DFT results

* a-Si3N4 surface bearing 4.3 NH2 groups and 4.3 NH groups per nm², reaction Mo(CO)6 → Mo(CO)5* + CO at a full inhibitor layer of 1,2,4-triazole (bound by triazole + NH2* → C2H2N3* + NH3; 3.4 per nm²), lateral cell area 1.16 nm², under 10 Pa of gas: transition-state theory on ωB97M-V//r²SCAN+rVV10 (remark: not checked against measurements; its edge-sharing tetrahedra may be unusually reactive; one patch of a glass that a learned potential made; the slab has a lower form; with estimated vibrations) log10 of the surface reaction rate constant relative to the adsorbed state, k in s⁻¹, T = 250 °C -2.9